Calculated properties

K2PdS2 (Cmc21) by PET-OMat-S (machine-learned potential) → V/N 25.6 Å³ per atom
Ba2SrLu4O9 (R3) by GGA-PBEsol → V/N 15.5 Å³ per atom
GaAlNP (P3m1), P = 1.5 GPa by vdW-DF-cx → V/N 15.3 Å³ per atom
In3B2As5 (Imm2) by r²SCANh → V/N 21.5 Å³ per atom